1. cubic OsAl (space group Pm-3m), unsupported nanowire of diameter 0.81 nm with its axis along [111], made, wire stoichiometry Al10Os10, 20 atoms in the 1D unit cell, temperature 300 K, axial current flow: PBEsol on rescaled r2SCAN geometries (remark: not checked against measurements; partly reconstructed from the ideal cut; functionals differ widely on its moments) G_ball 4.27 G₀, area-normalized ballistic conductance 0.639 ×10¹⁵ S/m², specific ballistic conductance (G/A) divided by its bulk value 0.459, conductivity relative to bulk at the same constant relaxation time 0.199, ratio of majority-spin to total ballistic conductance 48 %